| Formula | Case | Functional | Remark | Initial-state contribution to the O 1s binding energy shift from the average over O atoms in the defect-free film [eV] | Defect-induced initial-state shift in the O 1s binding energy of the same atom [eV] |
|---|---|---|---|---|---|
| InGaZnO4 (amorphous) | O atom (bonded to 1 In, 1 Ga and 1 Zn; 2.87 Å from the defect) at an O vacancy (charge 0; the missing O was bonded to 1 Ga and 2 Zn; nearest metals Ga at 1.5 Å, Zn at 1.5 Å, Zn at 2.2 Å, Ga at 3.2 Å and Ga at 3.6 Å) | DFT (r2SCAN) | not checked against measurements; a learned potential made the glass; with the core hole its sign may differ | -0.06 | 0.28 |